First-principles data

compound	space group	case	theory	remark	result
gaseous MoCl3(NEtMe)	-	name: trichloro(ethylmethylamido)molybdenum	ωB97M-V without VV10//ωB97X-D3(BJ)	not checked against measurements	static electronic polarizability (α$_{xx}$ + α$_{yy}$ + α$_{zz}$)/3 19.9 Å^3
ZnEt2 adsorbed on fluorinated β-Ga2O3(010), with 2.9 terminal F and 8.7 bridging F per nm²	-	coverage 0.73 per nm², reacted: split into ZnC2H5 (on F) and C2H5 (on Ga), 1 Zn-C bond opened	rev-vdW-DF2//r²SCAN+rVV10	not checked against measurements; the surface is metastable, as it has a lower form; other products may be lower	reaction energy for chemisorption from the gas, with reaction at the surface (negative = exothermic) -2.26 eV
NbAl3	I4/mmm	F trapped at a vacancy of Al, the lowest of the inequivalent Al sites, F next to 1 Al and 2 Nb, including the vacancy's formation, F taken from F2 gas, removed Al referred to the pure element	r²SCAN+rVV10 on rescaled r²SCAN geometries	not checked against measurements	solution energy E$_{sol}$ excluding zero-point energy 0.19 eV; solution energy including r2SCAN zero-point energy 0.21 eV
pristine (-111) facet of monoclinic-phase HfO$_2$	-	ordered monolayer of the sulfonic acid C6H6O3S (R-SO3H → RSO3* + H*, R = phenyl, H* on a surface anion), molecular coverage 2.29 nm⁻², 1 per periodic cell	rev-vdW-DF2	this kind of calculation missed its lab check; such tilts were far too large	tail tilt angle θ from the surface normal 66 degrees
amorphous SiO$_2$ surface with 1.4 free OH/nm²	-	etch step (*O)3SiF + HF(g) + HF(g) → (*O)2SiF2 + *OH + HF(g) (HF breaking the Si-O back bond, with a second HF as the proton's relay), at the silicon atom that originally has one 1.58 Å Si-F bond and 1.62, 1.64 and 1.66 Å Si-O bonds, losing the 1.66 Å bond, 1.45 nm² per cell	HSE06-D3(BJ)//r²SCAN+rVV10 with a ωB97M-V cluster correction	not checked against measurements; a lower adsorbed state, with the proton already passed, may exist; one patch of a glass that a learned potential made; one site of one small amorphous model; the surface is metastable, as it has a lower form	energy of co-adsorption of both molecules prior to reaction (exothermic negative) -1.17 eV
perovskite-type PbTiO$_3$	-	(001) film, -1% epitaxial strain, P4mm phase, pseudocubic a ≤ b, monodomain, at constant strain and T = 0 K	LDA	the same calculation in r2SCAN+rVV10 missed its lab check; functionals disagree over twofold along one direction; functionals give different space groups; the cell is polar, so this may be a frozen ferroelectric's response	mean static dielectric constant ε$_0$ 225; out-of-plane static κ 35.5; static dielectric constant along a 319; ε$_b$(0) 319; static ε$_r$ along c 35.5
an O vacancy near the interface of amorphous Al2O3 on amorphous In3GaZn2O8	-	2.3 Å into the amorphous In3GaZn2O8 from interface 1, at a site bonded to 2 Ga + 1 Zn	HSE06	one site in one model	total spin magnetization in charge state +2 0.00 μB; shortest Ga-Zn distance across the vacancy in charge state +2 2.93 Å
Cl substituting for Sc at the coincidence interface of Al3Sc(111) with two sheets of graphene	-	interfacial area of 0.87 nm² per solute, 3:16 surface-cell matching, rotated 30°, strains of 1.8% and 1.8% applied to the graphene	r²SCAN+rVV10	not checked against measurements; an idealized interface, with no sites tried inside the graphene; the solute relaxes over 1 Å off that site	segregation energy at the most stable site, relative to a substitutional site in bulk Al$_3$Sc (negative = favorable segregation) -2.77 eV